At the r²SCAN+rVV10 level, RbTbS2 (space group R-3m) shows a conduction-band effective mass of 0.53 m_e.
According to DFT-r2SCAN, ZrNbNiP (space group P21/m) has a magnitude of e²qQ/h at the Nb site of 12.8 MHz, a highest-frequency Nb NQR line of 1.95 MHz, a zz component of the Ni electric-field-gradient tensor in its principal axis system of -2.70 ×10²¹ V/m², a Ni quadrupolar asymmetry parameter ηQ of 0.13, a magnitude of e²qQ/h at the Ni site of 10.6 MHz and a highest-frequency Ni NQR line of 5.30 MHz.
At the r²SCAN+rVV10 level, ScTe (space group P-6m2) shows an average Bader volume of Sc of 13.7 Å3 and an average Bader volume of Te of 36.9 Å3.
According to DFT-r2SCAN, TlY2AgS4 (space group Cmcm) has an E_f of -1.62 eV per atom.
According to r²SCAN+rVV10, Y6SnSb2Te3 (space group C2/m) has a 4d orbital population per Y atom (occupied states) of 2.1, an occupied Y 4d band centre relative to EF of -3.11 eV, a 5s orbital population per Sn atom (occupied states) of 1.3, an occupied Sn 5s band centre relative to EF of -7.58 eV, a 5p orbital population per Sn atom (occupied states) of 3.3 and an occupied Sn 5p band centre relative to EF of -1.90 eV.
At the DFT-r2SCAN level, BaAu3 (space group Pmmm) shows a C_abs/V of a small sphere in water (400–700 nm) of 18 μm²/μm³ and a C_abs/V of a small sphere in water (700–1350 nm) of 9.0 μm²/μm³.
At the DFT-r2SCAN level, Sc2Pt9Zn (space group P4/mmm) shows a mean Bader effective charge QB of Sc of 1.72 e, a mean Bader effective charge QB of Pt of -0.47 e and a mean Bader effective charge QB of Zn of 0.78 e.
According to r²SCAN+U, Sr2ZrVO6 (space group P21/c) has a conduction-band effective mass of 1.00 m_e.